formula & case & method & remark & result \\
\hline
reaction of HF with Sc(OH)F(H2O)–OSc(OH)2(H2O) (model compound for Sc2O3) that cleaves the Sc–O linkage in aqueous solution & 3 additional explicit water molecules, 1 M etchant, pathway in which the metal first binds the incoming group & ωB97M-V/SMD//B3LYP-D4 & this method missed its lab check; the metal has fewer neighbors than in many solids, so may react far more easily than its film; the metal may hold too few waters; ωB97M-V's barriers on metals are below measured ones; forms with a further bridge, which can be much lower, were left out & overall free-energy barrier ΔG‡ (25 °C, largest climb from the reactants or any earlier minimum) 43.5 kJ mol⁻¹; lg(k/s⁻¹) per bond from Eyring theory at 25 °C and c(etchant) = 1 mol/L 5.2 \\
the aqueous cleavage of the Ge-O bond of Ge(OH)3-OGeH3 (a cluster model of GeO2) by acid hydrolysis with H3O⁺ & 3 further explicit waters, etchant at 1 mol/L, associative path & ωB97M-V/SMD//B3LYP-D4 & this method missed its lab check; probably too high, as the hydronium must stay beside the bond & overall free-energy barrier ΔG‡ (25 °C, largest climb from the reactants or any earlier minimum) 54.0 kJ mol⁻¹; lg(k/s⁻¹) per bond from Eyring theory at 25 °C and c(etchant) = 1 mol/L 3.3; Eyring log(k2/M⁻¹ s⁻¹) per bond at 25 °C and infinite dilution 3.3 \\
HF-mediated Ge–O bond breaking with H3O⁺ participation in the oxidized-SiGe model compound Ge(OH)2F-OSiH3 in water & associative mechanism, not the lowest pathway located, 3 additional explicit waters, preformed etchant complex at 1 mol/L & ωB97M-V/C-PCM//B3LYP-D4 & this method missed its lab check & overall free-energy barrier ΔG‡ (25 °C, largest climb from the reactants or any earlier minimum) 44.5 kJ mol⁻¹ \\
aqueous cleavage of the Zn-O bond of Zn(OH)(H2O)2-OZn(OH)(H2O)2 (a cluster model of an oxide of In, Ga, Zn or Sn, such as IGZO or ITO) by HF2⁻ with NH4⁺ & microsolvated by 3 additional H2O, c(preassociated etchant) = 1 mol/L, entering ligand first adds to the metal center & LC-ωPBE-D3(BJ)/SMD//B3LYP-D4 & this method missed its lab check; the metal has fewer neighbors than in many solids, so may react far more easily than its film; the metal may hold too few waters; ωB97M-V's barriers on metals are below measured ones; forms with a further bridge, which can be much lower, were left out & activation free energy at 25 °C (largest rise from the reactants or any earlier minimum, on or off the pathway) 36.9 kJ mol⁻¹; base-10 logarithm of the per-bond Eyring rate in s⁻¹ at 25 °C and a pre-associated etchant concentration of 1 mol L⁻¹ 6.3 \\